Simulation summary

Calculations on CoAgAl (#156) with SevenNet-0 (machine-learned potential) yield a lowest optical phonon at the zone centre (negative if imaginary) of 82.33 cm⁻¹.
With PBE, we obtain for Lu3GaO6 (R3) a lowest optical phonon at the zone centre (negative if imaginary) of 110.2 cm⁻¹.
With PET-OMAD-S (machine-learned potential), we obtain for NiAs-type TiAs a lowest optical phonon at the zone centre (negative if imaginary) of 180.7 cm⁻¹.
Calculations on RuPdZnPb (#99) (under biaxial strain of -0.8% in the (001) plane) with PBEsol yield a lowest optical phonon at the zone centre (negative if imaginary) of 88.19 cm⁻¹.
With Stillinger-Weber (force field), we obtain for Zn2Hg2SeTe3 (#6) a lowest optical phonon at the zone centre (negative if imaginary) of 45.97 cm⁻¹.
Calculations on InGaAlSb3 (#156) with AM05 yield a lowest optical phonon at the zone centre (negative if imaginary) of 35.32 cm⁻¹.
Calculations on SnSi2GeO8 (#5) (ε = +3.6% along [010], all other strain components zero) with PET-OMat-S (machine-learned potential) yield a lowest optical phonon at the zone centre (negative if imaginary) of 70.42 cm⁻¹.
With vdW-DF-cx, we obtain for HfMoN2 (#187) a lowest optical phonon at the zone centre (negative if imaginary) of 104.5 cm⁻¹.
Calculations on trigonal Te (+3.6% biaxial (0001) strain at constant perpendicular cell length) with PET-OMAD-S+D3(BJ) (machine-learned potential) yield a lowest optical phonon at the zone centre (negative if imaginary) of 47.97 cm⁻¹.
With PBEsol, we obtain for HgZn3S4 (#6) (6 GPa) a lowest optical phonon at the zone centre (negative if imaginary) of 18.12 cm⁻¹.
Calculations on CdCuO2 (#160) with MACE-MPA-0 (machine-learned potential) yield a lowest optical phonon at the zone centre (negative if imaginary) of 50.35 cm⁻¹.
Calculations on SnGeO4 (#216) with PBE yield a lowest optical phonon at the zone centre (negative if imaginary) of -140.2 cm⁻¹ and a mean electronic relative permittivity of 2.580.
With LDA, we obtain for SnZnSSe (#160) a lowest optical phonon at the zone centre (negative if imaginary) of 36.90 cm⁻¹.
With PET-OMAD-S+D3(BJ) (machine-learned potential), we obtain for Ga3PAsSb (#44) a lowest optical phonon at the zone centre (negative if imaginary) of 56.67 cm⁻¹.
Calculations on tetradymite-type Sb2SeTe2 (#166) (under biaxial strain of +1% in the (0001) plane) with MACE-MPA-0+D3(BJ) (machine-learned potential) yield a lowest optical phonon at the zone centre (negative if imaginary) of 53.66 cm⁻¹.
With SevenNet-0 (machine-learned potential), we obtain for Ge3ZrTi2O9 (P4/mmm) a lowest optical phonon at the zone centre (negative if imaginary) of -298.5 cm⁻¹.
Calculations on Ti5HfCN5 (#156) with PET-OMAD-S (machine-learned potential) yield a lowest optical phonon at the zone centre (negative if imaginary) of 97.03 cm⁻¹.
Calculations on Al2PAs (P-4m2) with PET-OMAD-S (machine-learned potential) yield a lowest optical phonon at the zone centre (negative if imaginary) of 108.3 cm⁻¹.
Calculations on Al2B2N3As (P3m1) with PET-OMat-S (machine-learned potential) yield a lowest optical phonon at the zone centre (negative if imaginary) of 104.5 cm⁻¹.
With PET-OMAD-S+D3(BJ) (machine-learned potential), we obtain for HgZnSeTe (#160) (+2.4% biaxial (0001) strain at constant perpendicular cell length) a lowest optical phonon at the zone centre (negative if imaginary) of 28.12 cm⁻¹.
With EAM (force field), we obtain for hexagonal close-packed Mg a lowest optical phonon at the zone centre (negative if imaginary) of 131.4 cm⁻¹.
With PET-OMAD-S (machine-learned potential), we obtain for Cd6MgSeTe6 (#8) a lowest optical phonon at the zone centre (negative if imaginary) of 28.26 cm⁻¹.
Calculations on SiSn (#225) (under biaxial strain of -0.75% in the (001) plane) with PBE yield a lowest optical phonon at the zone centre (negative if imaginary) of 177.4 cm⁻¹.
With MACE-MPA-0+D3(BJ) (machine-learned potential), we obtain for YInAl2O6 (#8) a lowest optical phonon at the zone centre (negative if imaginary) of 64.93 cm⁻¹.